Computed values

RPBE run on LiMgNiSb(111) (F4̄3m, cubic) finished: adsorption energy of H by RPBE = -0.42 eV
RPBE run on ZrOs₂Si₂ (Pbca, orthorhombic) (remark: −0.76 eV on another face) finished: adsorption energy of H by RPBE = -0.40 eV
RPBE run on PaPtSn(100) (F4̄3m, cubic), slab: large finished: adsorption energy of H by RPBE = -0.19 eV, adsorption energy of CO by RPBE = -1.53 eV, adsorption energy of H less that of CO by RPBE = 1.34 eV
RPBE run on NbGaSi (Cmcm) (remark: −0.18 eV and −0.21 eV on other faces) finished: adsorption energy of H by RPBE = 0.08 eV
RPBE run on L12 TaRh₃(111) finished: adsorption energy of H by RPBE = -0.67 eV, adsorption energy of S by RPBE = -2.09 eV, adsorption energy of H less that of S by RPBE = 1.43 eV
RPBE run on CsPt₄Si₄(110) (I4/m, tetragonal) finished: adsorption energy of H by RPBE = -0.67 eV
RPBE run on UAl2Si (P4/mmm), (001) surface finished: adsorption energy of H by RPBE = -0.05 eV
RPBE run on α-Mg₂SiO₄(100) finished: adsorption energy of H by RPBE = 1.59 eV
RPBE run on Pd₃Te₂(101̄1) (R32, rhombohedral) (remark: relaxed again to a volume 9% larger than its try's) finished: adsorption energy of H by RPBE = 0.32 eV
RPBE run on MgPt₅Si(112) (P4/mmm, tetragonal) finished: adsorption energy of H by RPBE = -0.49 eV
RPBE run on MnTa₃S₆(0001) (P6₃22, hexagonal), slab: large finished: adsorption energy of H by RPBE = -0.16 eV
RPBE run on Y2BiSb (P4/mmm), slab: large finished: adsorption energy of H by RPBE = 0.75 eV, adsorption energy of CO by RPBE = -0.47 eV, adsorption energy of H less that of CO by RPBE = 1.22 eV
RPBE run on TaSiAs(001) (P4/nmm, tetragonal), slab: large finished: adsorption energy of H by RPBE = 0.06 eV, adsorption energy of CO by RPBE = -0.37 eV, adsorption energy of H less that of CO by RPBE = 0.42 eV
RPBE run on Sc₂ZrN(001) (Immm, orthorhombic) finished: adsorption energy of H by RPBE = -0.78 eV
RPBE run on TiNb3Se2 (C2/m), (001) surface, slab: large finished: adsorption energy of H by RPBE = -0.18 eV
RPBE run on ZnInGeAs₃ (Cm, monoclinic) (remark: relaxed again to a volume 9% larger than its try's) finished: adsorption energy of H by RPBE = -0.27 eV
RPBE run on ScZr₆N₈(100) (Fm3̄m, cubic) finished: adsorption energy of H by RPBE = -0.62 eV
RPBE run on TiCuGe(111) (P4/nmm, tetragonal), slab: large finished: adsorption energy of H by RPBE = -0.50 eV, adsorption energy of N by RPBE = -0.45 eV, adsorption energy of H less that of N by RPBE = -0.05 eV
RPBE run on Nb₄P₂N₃(0001) (P3̄m1, trigonal), slab: large finished: adsorption energy of H by RPBE = 0.08 eV, adsorption energy of OH by RPBE = 0.22 eV, adsorption energy of H less that of OH by RPBE = -0.14 eV
RPBE run on CrPt₄Ga₂(010) (P1̄, triclinic) finished: adsorption energy of H by RPBE = -0.15 eV, adsorption energy of OH by RPBE = 0.07 eV, adsorption energy of H less that of OH by RPBE = -0.22 eV
RPBE run on ScZrP₂ (P4/nmm, tetragonal), slab: large finished: adsorption energy of H by RPBE = 0.50 eV, adsorption energy of CO by RPBE = -0.56 eV, adsorption energy of H less that of CO by RPBE = 1.05 eV
RPBE run on RaNiC₂(100) (P4/nmm, tetragonal) finished: adsorption energy of H by RPBE = 0.18 eV
RPBE run on HfZnAs₂ (I4̄2d, tetragonal) finished: adsorption energy of H by RPBE = -0.48 eV
RPBE run on tau-MnAl(101) (P4/mmm, tetragonal), slab: large finished: adsorption energy of H by RPBE = -0.50 eV, adsorption energy of N by RPBE = -0.48 eV, adsorption energy of H less that of N by RPBE = -0.02 eV
RPBE run on Ti₂AgN(0001) (P3̄m1, trigonal), slab: large finished: adsorption energy of H by RPBE = 0.30 eV
RPBE run on Mo₃NiGe₃Si (R3, rhombohedral), slab: large finished: adsorption energy of H by RPBE = -0.15 eV, adsorption energy of N by RPBE = -0.35 eV, adsorption energy of H less that of N by RPBE = 0.20 eV
RPBE run on K₂PdTl₂(010) (Cmce, orthorhombic), slab: large (remark: relaxed again to a b axis 7% longer than its try's) finished: adsorption energy of H by RPBE = 0.07 eV, adsorption energy of CO by RPBE = -0.69 eV, adsorption energy of H less that of CO by RPBE = 0.77 eV
RPBE run on Ba₃Pb₂O₃(100) (Cmcm, orthorhombic) (remark: relaxed again to a volume 8% larger than its try's) finished: adsorption energy of H by RPBE = 0.59 eV
RPBE run on Ac5InAs4 (Cmcm), (010) surface finished: adsorption energy of H by RPBE = -0.31 eV
RPBE run on InHf₂GeTe₂(0001) (P6₃/mmc, hexagonal) finished: adsorption energy of H by RPBE = 0.38 eV
RPBE run on Hf3C2N (P-3m1), (10-12) surface finished: adsorption energy of H by RPBE = 0.03 eV, adsorption energy of OH by RPBE = -0.96 eV, adsorption energy of H less that of OH by RPBE = 0.99 eV
RPBE run on Tc2P (Pnma), (101) surface finished: adsorption energy of H by RPBE = -0.58 eV, adsorption energy of OH by RPBE = -0.47 eV, adsorption energy of H less that of OH by RPBE = -0.11 eV